Calculated properties

Formula  Space group  System  Theory  Calculated bandgap energy [eV]  experimental value
Ga4AlAsBi4  R3m  on the lattice of Ga4AlAsSb4  HSE06  0.00  -
Y3Al2InN6  #12  same cell size and shape as Y3Sc2InN6  r²SCAN+D3(BJ)-ATM  1.57  -
Ca2AuN  #160  -  WC  0.56  -
SrCrF6  P312  on the lattice of SrMoF6  HISS  4.59  -
Co6SiGe2  #189  -  HSE12  0.00  -
Hf2PtS6  P-3m1  +2% uniaxial strain along [11-20]  rVV10  0.68  -
GaSb  #166  -  HSE12s  0.48  GaSb (phase not stated): band gap 0.67 eV (near room temperature)
YInS3  #62  -  HSE06  2.62  -